Computed values

1. GB diffusion of Ca in the Σ5 (210)[001] symmetric tilt GB of fcc Rh: r2SCAN meta-GGA (remark: this method missed its lab check) segregation energy referenced to the solute's lowest-energy site in bulk Rh (negative values favor segregation) -1.93 eV